Sr2Mn2O5 (space group Pbam) by r²SCAN+U (remark: without LO-TO splitting) => highest phonon wavenumber at q = 0 (without LO–TO splitting) 646 cm⁻¹
chalcopyrite BeGeP2 by DFT-r2SCAN => isochoric specific heat capacity (298 K) 0.546 kJ/(kg K)
ZrTeSeS (space group P21/m), T/K = 600 by r²SCAN+rVV10 => phonon thermal conductivity 2.0 W/mK, κ_lat without phonon-isotope scattering 2.0 W/mK, κL at 100 nm grain size 1.6 W/mK, thermal diffusivity due to phonons 1.2 mm²/s, constant-volume volumetric heat capacity ρc_v 1.66 MJ/(m³ K), anharmonic linewidth/frequency (heat-capacity-weighted, %) 4.7
CsMgH3 (space group R-3m), at 300 K by DFT-r2SCAN => phonon thermal conductivity 4.6 W/mK, κ_lat without phonon-isotope scattering 4.7 W/mK, κL at 100 nm grain size 2.6 W/mK, thermal diffusivity due to phonons 3.3 mm²/s, constant-volume volumetric heat capacity ρc_v 1.42 MJ/(m³ K), anharmonic linewidth/frequency (heat-capacity-weighted, %) 3.0
Bi2InS4 (space group Pbam) by DFT-r2SCAN => DOS at EF with SOC 0.51 per eV per atom
NaCdVO4 (space group Cmcm), at 300 K by DFT-r2SCAN => a-axis κph within one 100 nm crystallite 2.0 W/mK, lattice thermal conductivity along the b axis within a single 100 nm grain 1.6 W/mK, c-axis κph within one 100 nm crystallite 2.5 W/mK
ordered RhIn0.2Al0.8 (space group P4/mmm) by DFT-r2SCAN => ωp 4.6 eV, vF,rms 0.65 ×10⁶ m/s, Fermi-level density of states g(EF) summed over spin 0.27 per eV per atom, electron–phonon coupling constant λ 0.17, transport e-ph coupling strength (λtr) 0.14, phonon energy ħω where cumulative λtr(ω) reaches λtr/2 19 meV
Ba2V2OSe2F2 (space group I4/mmm) by r²SCAN and HSE06 => ε∞ 4.71, refractive index 2.17, optical birefringence 0.260, sub-gap reflectivity R 0.136, αel 22.7 Å³ per formula unit, wavenumber of the highest-lying longitudinal polar phonon 479 cm⁻¹